* intermetallic Hf3Fe2CoPt6 (C2/m): DFT-r2SCAN average distance from Co to its 12 nearest neighbors 2.783 Å, average distance from Fe to its 12 nearest neighbors 2.792 Å
* intermetallic Ta2CoRh3 (P-1): DFT-PBEsol average distance from Co to its 12 nearest neighbors 2.720 Å
* intermetallic Ta3Co3Rh2 (Amm2): DFT-r2SCAN average distance from Co to its 12 nearest neighbors 2.700 Å
* intermetallic MoCo5RhGa (Pmmm): DFT-r2SCAN (remark: doubtful) average distance from Co to its 12 nearest neighbors 2.556 Å
* intermetallic CoPd3Ni8 (C2/m): DFT-r2SCAN average distance from Co to its 12 nearest neighbors 2.578 Å, average distance from Pd to its 12 nearest neighbors 2.597 Å